Calculated properties

Sb<sub>2</sub>S<sub>6</sub>O<sub>21</sub> (space group P-1, No. 2), (001) facet, O termination above O and S by r2SCAN+rVV10 => computed surface band gap 4.99 eV
m-zirconium oxide, Y<sub>Zr</sub>-La<sub>Zr</sub> complex by r²SCAN => relative energy of the most stable configuration found at 4.56 Å separation (q = -2, closest pair set to zero) -0.03 eV